DFT results

compound; system; functional; remark; activation energy from the adsorbed state [eV]; transition state energy ETS referenced to the free reactants [eV]; reverse barrier from the adsorbed products [eV]; overall energy barrier (largest increase from any state to a subsequent one, including desorption) [eV]
Si(111), with one H on each top Si atom; etch step (*Si)GeCl3 + HCl(g) → *SiH + GeCl4(g) (HCl breaking the last Ge-Si back bond), 1.15 nm² cell; HSE06-D3(BJ)//r2SCAN+rVV10 with a CCSD(T) cluster correction; r2SCAN+rVV10 missed its lab check on barriers; 2.81; 2.59; 2.63; 2.81
(0001) face of alpha-quartz SiO2 bearing 9.7 geminal silanols per square nanometer; "etch step (*O)SiF3 + Cl2(g) → *OCl + SiClF3(g) (Cl2 breaking the last Si-O back bond; once the site has reacted with 1 HF), 1.44 nm² cell"; rev-vdW-DF2//r2SCAN+rVV10; "r2SCAN+rVV10 missed its lab check on barriers; a lower path may exist"; 2.75; 2.56; 1.50; 2.75